Calculations on tetragonal ordered Ba₀.₇₅Ca₀.₂₅Mg [#123] with r²SCAN yield a modulus of elasticity in shear of 12.0 GPa, a Young's modulus of 29.5 GPa, a lateral contraction ratio ν of 0.23, a crystal density of 2.91 g/cm3, a B of 18.3 GPa and a universal anisotropy index A^U of 1.7.

Calculations on DyNiIn [P-62m] with r²SCAN yield a modulus of elasticity in shear of 28.9 GPa, a Young's modulus of 78.7 GPa, a lateral contraction ratio ν of 0.36, a crystal density of 9.40 g/cm3, a B of 94.4 GPa and a universal anisotropy index A^U of 2.3.

With r²SCAN, we obtain for monoclinic OsSi₂ [#12] a modulus of elasticity in shear of 148 GPa, a Young's modulus of 363 GPa, a lateral contraction ratio ν of 0.22, a crystal density of 9.64 g/cm3, a B of 217 GPa and a universal anisotropy index A^U of 0.16. When OsSi2 (orthorhombic, Cmce) is measured, the density is 9.66 g/cm³.

With r2SCAN+U, we obtain for monoclinic CeSO₅H [#14] a modulus of elasticity in shear of 32.9 GPa, a Young's modulus of 87.1 GPa, a lateral contraction ratio ν of 0.32, a crystal density of 4.44 g/cm3, a B of 82.2 GPa and a universal anisotropy index A^U of 1.5.

With r²SCAN, we obtain for monoclinic IrMgY₂O₆ [#14] a modulus of elasticity in shear of 74.5 GPa, a Young's modulus of 197 GPa, a lateral contraction ratio ν of 0.32, a crystal density of 7.12 g/cm3, a B of 179 GPa and a universal anisotropy index A^U of 0.46.

Calculations on tetragonal Cr₅As₄ [#87] with r²SCAN yield a modulus of elasticity in shear of 48.1 GPa, a Young's modulus of 114 GPa, a lateral contraction ratio ν of 0.19, a crystal density of 6.14 g/cm3, a B of 61.0 GPa and a universal anisotropy index A^U of 0.98.

Calculations on cubic Ni₅Lu₃O₁₂ [#230] with r2SCAN+U yield a modulus of elasticity in shear of 70.2 GPa, a Young's modulus of 186 GPa, a lateral contraction ratio ν of 0.32, a crystal density of 7.63 g/cm3, a B of 173 GPa and a universal anisotropy index A^U of 0.06.

Calculations on monoclinic PdAgF₃ [#11] with r²SCAN yield a modulus of elasticity in shear of 10.8 GPa, a Young's modulus of 29.8 GPa, a lateral contraction ratio ν of 0.38, a crystal density of 6.39 g/cm3, a B of 30.0 GPa and a universal anisotropy index A^U of 11.

With r²SCAN, we obtain for cubic HfAg₂TeO₆ [#225] a modulus of elasticity in shear of 95.7 GPa, a Young's modulus of 246 GPa, a lateral contraction ratio ν of 0.29, a crystal density of 8.22 g/cm3, a B of 193 GPa and a universal anisotropy index A^U of 0.70.

Calculations on monoclinic YLaCa₂S₄ [#10] with r²SCAN yield a modulus of elasticity in shear of 46.6 GPa, a Young's modulus of 116 GPa, a lateral contraction ratio ν of 0.24, a crystal density of 3.92 g/cm3, a B of 74.5 GPa and a universal anisotropy index A^U of 0.89.

With r²SCAN, we obtain for tetragonal AlNi₃Y₂Si₄ [#115] a modulus of elasticity in shear of 73.5 GPa, a Young's modulus of 187 GPa, a lateral contraction ratio ν of 0.27, a crystal density of 5.37 g/cm3, a B of 138 GPa and a universal anisotropy index A^U of 0.40.

With r²SCAN, we obtain for ZrMnAs [P-62m] a modulus of elasticity in shear of 78.6 GPa, a Young's modulus of 196 GPa, a lateral contraction ratio ν of 0.25, a crystal density of 7.32 g/cm3, a B of 128 GPa and a universal anisotropy index A^U of 0.27.

Calculations on MnFeTe2 [P-4m2] with r2SCAN+rVV10 yield a modulus of elasticity in shear of 13.0 GPa, a Young's modulus of 31.9 GPa, a lateral contraction ratio ν of 0.23, a crystal density of 5.68 g/cm3, a B of 19.2 GPa and a universal anisotropy index A^U of 0.52.

With r2SCAN+rVV10, we obtain for monoclinic Sn₂PaRb₃S₆ [#12] a modulus of elasticity in shear of 20.6 GPa, a Young's modulus of 53.0 GPa, a lateral contraction ratio ν of 0.29, a crystal density of 4.48 g/cm3, a B of 41.5 GPa and a universal anisotropy index A^U of 1.4.

Calculations on orthorhombic PdNiGe₂ [#26] with r²SCAN yield a modulus of elasticity in shear of 60.7 GPa, a Young's modulus of 159 GPa, a lateral contraction ratio ν of 0.31, a crystal density of 8.76 g/cm3, a B of 142 GPa and a universal anisotropy index A^U of 1.3.

With r²SCAN, we obtain for orthorhombic Zn₅Ag₅Ba₂ [#38] a modulus of elasticity in shear of 20.0 GPa, a Young's modulus of 53.6 GPa, a lateral contraction ratio ν of 0.34, a crystal density of 7.35 g/cm3, a B of 55.9 GPa and a universal anisotropy index A^U of 0.23.

Calculations on orthorhombic RhRuCoNb [#47] with r²SCAN yield a modulus of elasticity in shear of 117 GPa, a Young's modulus of 301 GPa, a lateral contraction ratio ν of 0.29, a crystal density of 10.7 g/cm3, a B of 237 GPa and a universal anisotropy index A^U of 1.0.

With r²SCAN, we obtain for monoclinic Sn₂FeY₂ [#12] a modulus of elasticity in shear of 42.3 GPa, a Young's modulus of 107 GPa, a lateral contraction ratio ν of 0.26, a crystal density of 6.47 g/cm3, a B of 74.6 GPa and a universal anisotropy index A^U of 0.11.

With r2SCAN+U, we obtain for monoclinic Mn₄CsO₈ [#12] a modulus of elasticity in shear of 27.2 GPa, a Young's modulus of 69.8 GPa, a lateral contraction ratio ν of 0.28, a crystal density of 3.79 g/cm3, a B of 40.3 GPa and a universal anisotropy index A^U of 16.

Calculations on triclinic Ca(HSeO₃)₂·H₂O [#2] with r²SCAN yield a modulus of elasticity in shear of 19.3 GPa, a Young's modulus of 48.5 GPa, a lateral contraction ratio ν of 0.25, a crystal density of 3.18 g/cm3, a B of 32.1 GPa and a universal anisotropy index A^U of 0.96.

With r²SCAN, we obtain for trigonal ordered ScMg₀.₅Zn₁.₅ [#164] a modulus of elasticity in shear of 46.9 GPa, a Young's modulus of 116 GPa, a lateral contraction ratio ν of 0.24, a crystal density of 4.81 g/cm3, a B of 75.5 GPa and a universal anisotropy index A^U of 1.3.

With r²SCAN, we obtain for hexagonal TlPdYb [#189] a modulus of elasticity in shear of 26.3 GPa, a Young's modulus of 70.6 GPa, a lateral contraction ratio ν of 0.34, a crystal density of 12 g/cm3, a B of 72.6 GPa and a universal anisotropy index A^U of 0.51.

Calculations on tetragonal ordered InSb₀.₅P₀.₅ [#115] with r2SCAN+rVV10 yield a modulus of elasticity in shear of 26.6 GPa, a Young's modulus of 68.8 GPa, a lateral contraction ratio ν of 0.29, a crystal density of 5.32 g/cm3, a B of 55.9 GPa and a universal anisotropy index A^U of 0.54.

Calculations on tetragonal NiCrCaP₂ [#119] with r²SCAN yield a modulus of elasticity in shear of 37.0 GPa, a Young's modulus of 95.5 GPa, a lateral contraction ratio ν of 0.29, a crystal density of 4.32 g/cm3, a B of 69.1 GPa and a universal anisotropy index A^U of 2.1.